Simulation summary

With r2SCAN, we obtain for InAs (F-43m) with Si on 3.7% of the As sites (6.6×10²⁰ cm⁻³) (periodic array of neutral dopants, at the undoped r2SCAN+rVV10 lattice, no spin-orbit coupling) (remark: not checked against measurements) a VBM energy of the doped crystal relative to the pristine VBM, after alignment at the host cores of 0.116 eV, a band-unfolding weight of the VBM state of 92 %, a VBM weight on Si of 5.5 %, a doping-induced conduction band edge shift (aligned at the host cores) of 0.105 eV, a retained spectral weight at the conduction band minimum (CBM) of 98 % and a Si contribution to the conduction band minimum of 1.1 %.
With HSE06 on r2SCAN geometries, we obtain for Si (Fd-3m) with Sb on 1.85% of the Si sites (9.2×10²⁰ cm⁻³) (periodic array of neutral dopants, at the undoped r2SCAN lattice, no spin-orbit coupling) (remark: not checked against measurements) a VBM energy of the doped crystal relative to the pristine VBM, after alignment at the host cores of -0.044 eV, a band-unfolding weight of the VBM state of 99 %, a VBM weight on Sb of 4.1 %, a doping-induced conduction band edge shift (aligned at the host cores) of -0.086 eV, a retained spectral weight at the conduction band minimum (CBM) of 98 % and a Sb contribution to the conduction band minimum of 5.0 %.
With r2SCAN, we obtain for Al-doped ZnO (P63mc, 1.39% of Zn sites substituted, 5.9×10²⁰ cm⁻³) (neutral dopants in a periodic supercell, undoped r2SCAN lattice parameters, without SOC) (remark: not checked against measurements) a VBM energy of the doped crystal relative to the pristine VBM, after alignment at the host cores of -0.028 eV, a band-unfolding weight of the VBM state of 96 %, a VBM weight on Al of 0.0 %, a doping-induced conduction band edge shift (aligned at the host cores) of -0.027 eV, a retained spectral weight at the conduction band minimum (CBM) of 100 % and an Al contribution to the conduction band minimum of 0.5 %.
With TASK on r2SCAN geometries, we obtain for bulk GaAs (F-43m) in which 1.56% of the arsenic sites are occupied by bismuth (impurity density 3.4×10²⁰ cm⁻³) (neutral dopants in a periodic supercell, undoped r2SCAN lattice parameters, without SOC) (remark: not checked against measurements) a VBM energy of the doped crystal relative to the pristine VBM, after alignment at the host cores of 0.054 eV, a band-unfolding weight of the VBM state of 94 %, a VBM weight on Bi of 4.9 %, a doping-induced conduction band edge shift (aligned at the host cores) of 0.003 eV, a retained spectral weight at the conduction band minimum (CBM) of 98 % and a Bi contribution to the conduction band minimum of 0.3 %.
With TASK on r2SCAN geometries, we obtain for gallium-doped In2O3 (Ia-3) containing 4.8×10²⁰ cm⁻³ of substitutional Ga_In (1.56% of that sublattice) (dopants: neutral and periodic, site neighbors: 6 O, lattice: undoped r2SCAN, site symmetry: -3, SOC: off) (remark: not checked against measurements; another form is close in energy, and other methods may prefer it) a VBM energy of the doped crystal relative to the pristine VBM, after alignment at the host cores of 0.008 eV, a band-unfolding weight of the VBM state of 99 %, a VBM weight on Ga of 0.1 %, a doping-induced conduction band edge shift (aligned at the host cores) of -0.006 eV, a retained spectral weight at the conduction band minimum (CBM) of 100 % and a Ga contribution to the conduction band minimum of 0.9 %.
Calculations on crystalline InAs (F-43m) containing 6.25 C_As impurities per hundred As sites (1.1×10²¹ cm⁻³) (periodically arranged neutral impurities, cell dimensions from r2SCAN+rVV10 for the undoped crystal, no spin-orbit interaction) with r2SCAN (remark: not checked against measurements; the doped cell's gap is inverted) yield a VBM energy of the doped crystal relative to the pristine VBM, after alignment at the host cores of 0.049 eV, a band-unfolding weight of the VBM state of 97 %, a VBM weight on C of 4.2 %, a doping-induced conduction band edge shift (aligned at the host cores) of -0.103 eV, a retained spectral weight at the conduction band minimum (CBM) of 96 % and a C contribution to the conduction band minimum of 3.7 %.
Calculations on Sn-substituted InGaZnO4 (R3m, 11.1% of the Zn sublattice, 1.4×10²¹ cm⁻³) (gallium and zinc occupying different crystal layers, neutral dopant superlattice, r2SCAN cell parameters of the undoped host, SOC excluded) with r2SCAN (remark: not checked against measurements; its carriers just fill a band of the ordered array, and might be free in a random alloy) yield a VBM energy of the doped crystal relative to the pristine VBM, after alignment at the host cores of -0.157 eV, a band-unfolding weight of the VBM state of 85 %, a VBM weight on Sn of 0.2 %, a doping-induced conduction band edge shift (aligned at the host cores) of -0.320 eV, a retained spectral weight at the conduction band minimum (CBM) of 90 % and a Sn contribution to the conduction band minimum of 7.6 %.
Calculations on InP (F-43m) with C on 3.7% of the In sites (7.3×10²⁰ cm⁻³) (periodic array of neutral dopants, at the undoped r2SCAN+rVV10 lattice, site symmetry 3m, no spin-orbit coupling) with TASK on r2SCAN geometries (remark: not checked against measurements; another form is close in energy, and other methods may prefer it) yield a VBM energy of the doped crystal relative to the pristine VBM, after alignment at the host cores of 0.047 eV, a band-unfolding weight of the VBM state of 78 %, a VBM weight on C of 2.5 % and a VB edge exchange splitting (minority spin minus majority spin) of -0.111 eV.
With TASK on r2SCAN geometries, we obtain for beta-Ga2O3 (C2/m) containing 3.2×10²¹ titanium atoms per cubic centimeter in place of 8.33% of its gallium atoms (charge-neutral periodic doping, site bonded to 6 oxygen atoms, cell fixed to the undoped r2SCAN lattice, no spin-orbit interaction) (remark: not checked against measurements) a VBM energy of the doped crystal relative to the pristine VBM, after alignment at the host cores of -0.043 eV, a band-unfolding weight of the VBM state of 98 %, a VBM weight on Ti of 0.2 %, a VB edge exchange splitting (minority spin minus majority spin) of -0.012 eV, a doping-induced conduction band edge shift (aligned at the host cores) of 0.259 eV and a retained spectral weight at the conduction band minimum (CBM) of 90 %.
Calculations on In2O3 (Ia-3) with La on 3.12% of the In sites (9.5×10²⁰ cm⁻³) (periodic array of neutral dopants, site beside 6 O, at the undoped r2SCAN lattice, site symmetry 2, no spin-orbit coupling) with TASK on r2SCAN geometries (remark: not checked against measurements; another form is close in energy, and other methods may prefer it) yield a VBM energy of the doped crystal relative to the pristine VBM, after alignment at the host cores of -0.021 eV, a band-unfolding weight of the VBM state of 96 %, a VBM weight on La of 1.6 %, a doping-induced conduction band edge shift (aligned at the host cores) of 0.111 eV, a retained spectral weight at the conduction band minimum (CBM) of 95 % and a La contribution to the conduction band minimum of 0.3 %.
Calculations on 4H-SiC (P63mc) with Te on 6.25% of the Si sites (3.0×10²¹ cm⁻³) (periodic array of neutral dopants, site beside 4 C (quasi-cubic), at the undoped r2SCAN lattice, site symmetry m, no spin-orbit coupling) with LAK on r2SCAN geometries (remark: not checked against measurements; its carriers are neither clearly free nor bound) yield a VBM energy of the doped crystal relative to the pristine VBM, after alignment at the host cores of -0.128 eV, a band-unfolding weight of the VBM state of 92 % and a VBM weight on Te of 2.4 %.
With LAK on r2SCAN geometries, we obtain for bulk InP (F-43m) in which 3.12% of the indium sites are occupied by tin (impurity density 6.1×10²⁰ cm⁻³) (periodically arranged neutral impurities, cell dimensions from r2SCAN+rVV10 for the undoped crystal, no spin-orbit interaction) (remark: not checked against measurements; its carriers are neither clearly free nor bound) a VBM energy of the doped crystal relative to the pristine VBM, after alignment at the host cores of -0.031 eV, a band-unfolding weight of the VBM state of 100 %, a VBM weight on Sn of 0.5 % and a VB edge exchange splitting (minority spin minus majority spin) of 0.009 eV.